Calculated properties

[r2SCAN] K3P6N11 (P4132): 3p-projected electron count per K site in the occupied bands = 6.0, occupied K 3p band centre relative to the VBM = -12.54 eV, 3p-projected electron count per P site in the occupied bands = 1.5, occupied P 3p band centre relative to the VBM = -6.75 eV, 2p-projected electron count per N site in the occupied bands = 4.4, occupied N 2p band centre relative to the VBM = -3.41 eV
[r²SCAN+rVV10] ordered Hg₁.₅Cd₁.₅PCl₃ (P3̄m1): 5d-projected electron count per Hg site in the occupied bands = 9.9, occupied Hg 5d band centre relative to the VBM = -5.37 eV, 4d-projected electron count per Cd site in the occupied bands = 10, occupied Cd 4d band centre relative to the VBM = -7.20 eV, 3p-projected electron count per P site in the occupied bands = 4.3, occupied P 3p band centre relative to the VBM = -1.43 eV
[r2SCAN] K₂CdCr₂O₈·2H₂O (P1̄): incompressibility = 37 GPa
[r2SCAN] La₅AlSi₂O₁₃ (Pm): C11 = 193 GPa, C12 = 97.3 GPa, C13 = 78.7 GPa, C22 = 250 GPa, C23 = 94.7 GPa, C33 = 191 GPa
[r2SCAN] Ac3UO6Cl3 (P63/m): formation energy = -3.51 eV atom⁻¹
[r2SCAN] Ti₂Ta₂Ir (I4/mmm): C11 = 230 GPa, C12 = 202 GPa, C13 = 159 GPa, C33 = 244 GPa, C44 = 99.7 GPa, C66 = 76.6 GPa
[r2SCAN] NaNi₂S₃ (P3̄m1): mh (∥ ab) = 4.0 mₑ, hole effective mass along the c axis = 3.3 mₑ
[r²SCAN+rVV10] AgSb₄ (P2₁/c): mean imaginary part of the interband dielectric function from 800 to 2500 nm = 20